{"compound": "Bi2SbAs5Te6", "space_group": "Pm", "method": "DFT-PBEsol", "mixing energy relative to Bi₃As₅Te₆ and Sb₃As₅Te₆ in the Pm structure [meV/atom]": -1.696}
{"compound": "Ga₂Mg₃O₆", "space_group": "R3m", "system": "neutral O vacancy (V_O) (site 3 of 6), 33-atom cell", "method": "hybrid DFT (HSE06)", "calculated maximum gap around the Fermi energy [eV]": 3.078, "calculated energy gap between occupied and unoccupied states [eV]": 3.078}
{"compound": "RhZr", "space_group": "Cmcm", "method": "r2SCAN+rVV10", "E_form [eV per atom]": -0.9}
{"compound": "La₃N₃Ni₂P₂", "space_group": "I4/mmm", "system": "(100) slab, 5.7 Å film", "method": "r2SCAN+rVV10", "work function Φ [eV]": 2.7}